Computed values

| Formula | Case | Theory | Result |
|---|---|---|---|
| cubic diamond (C) | Sn-vacancy complex, charge +1, spin 1/2, about C2h symmetry, nucleus: C with 3 C at 1.51 Å and 1 Sn at 2.09 Å, with the most spin, mean of 2 alike | HSE06 hybrid DFT | ¹³C Fermi contact term a 75.5 MHz; dipolar part of the ¹³C hyperfine interaction, (A∥ − A_iso)/2 28.6 MHz; integrated spin magnetization in the atom's Voronoi volume 0.240 electrons; N_s↑ − N_s↓ in the atom's PAW sphere 0.015 electrons; l = 1 component of the spin population in the atom's PAW sphere 0.155 electrons |
| 4H-SiC | vanadium replacing Si neighboring a vacancy on the C sublattice, 4H polytype, charge +1, spin 1, on the hexagonal site of C and the hexagonal site of Si, about C3v symmetry, nucleus: C with 4 Si at 1.88 to 1.89 Å, 3.83 Å from the atom with the most spin, mean of 3 alike | DD-PBE0 on HSE06 geometries | ¹³C Fermi contact term a 0.91 MHz; dipolar part of the ¹³C hyperfine interaction, (A∥ − A_iso)/2 0.34 MHz; integrated spin magnetization in the atom's Voronoi volume 0.001 electrons |